Simulation summary

Formula	System	Functional	Remark	Permeation barrier (highest point on the lowest-barrier path through the glass, relative to the free gas) [eV]	Diffusion energy barrier ΔE_diff (top of the easiest pathway through the glass, with the lowest-energy site as zero) [eV]
a-SiCN:H with 21 at.% H (modeled as Si46N32C26H28)	one H2O molecule, at one cell's bottleneck, in a ring of 9 Si, 4 C and 5 N atoms, centred 1.42 Å from the nearest atom of the undisturbed glass, closest contact H to H 1.71 Å	r²SCAN on r²SCAN+rVV10 geometries	not checked against measurements; the glass is a bond-switching model; for the intact gas, which may also react with the glass	1.48	1.96